Simulation summary

With DFT (PBE), we obtain for Ag2NiSn (No. 25) (+4.5% biaxial strain in the (001) plane) an average DOS within approximately ±0.2 eV of the Fermi level of 0.484 states/eV per atom, a strain energy per atom of 19.27 meV per atom and a mean in-plane normal stress in the tension-positive convention of 3.794 GPa. Calculations on Ru3Ga4 (C2/m) (-0.5% biaxial strain in the (100) plane) with revPBE yield an average DOS within approximately ±0.2 eV of the Fermi level of 0.746 states/eV per atom. With DFT (PBEsol), we obtain for MgB2CGe (No. 31) (on the lattice of CdB2CGe) an average DOS within approximately ±0.2 eV of the Fermi level of 0.191 states/eV per atom. Calculations on PbSiGe (No. 8) (on the lattice of SnSiGe) with DFT (PBE) yield an average DOS within approximately ±0.2 eV of the Fermi level of 0.091 states/eV per atom. With DFT (PBEsol), we obtain for cubic tin monophosphide (remark: doubtful) an average DOS within approximately ±0.2 eV of the Fermi level of 0.328 states/eV per atom. With PW91, we obtain for SiGa (Fm-3m) an average DOS within approximately ±0.2 eV of the Fermi level of 0.403 states/eV per atom and an avg. Fermi velocity vF of 13.72 10⁵ m/s. With DFT (PBEsol), we obtain for strontium (No. 229) an average DOS within approximately ±0.2 eV of the Fermi level of 1.133 states/eV per atom, an avg. Fermi velocity vF of 2.943 10⁵ m/s, a polycrystalline shear modulus in the Voigt-Reuss-Hill approximation of 7.45 GPa, a Young's modulus E in the Hill approximation of 18.75 GPa, a stiffness matrix element C11 of 15.80 GPa and a stiffness matrix element C12 of 11.57 GPa. Experiment gives Sr (Fm-3m) a Young's modulus of 15.7 GPa. Experiment gives Sr (fcc, Fm-3m) a shear modulus of 6.08 GPa (298 K, annealed). With DFT (r2SCAN), we obtain for CoPt2Ni2Si4 (P3m1) (+0.5% uniaxial strain along [0001]) an average DOS within approximately ±0.2 eV of the Fermi level of 0.456 states/eV per atom. Calculations on PtSb (P63/mmc) (on the lattice of PtBi) with DFT (r2SCAN) yield an average DOS within approximately ±0.2 eV of the Fermi level of 0.484 states/eV per atom and an avg. Fermi velocity vF of 8.155 10⁵ m/s. With DFT (PBEsol), we obtain for NaMoO2 (No. 166) an average DOS within approximately ±0.2 eV of the Fermi level of 0.264 states/eV per atom and an avg. Fermi velocity vF of 6.345 10⁵ m/s. With DFT (r2SCAN), we obtain for MgHfOs2C4 (No. 99) an average DOS within approximately ±0.2 eV of the Fermi level of 0.481 states/eV per atom. Calculations on ZrHfCN (No. 8) (+3% biaxial strain in the (010) plane) with DFT (PBE) yield an average DOS within approximately ±0.2 eV of the Fermi level of 0.265 states/eV per atom, a strain energy per atom of 34.82 meV per atom and a mean in-plane normal stress in the tension-positive convention of 14.47 GPa.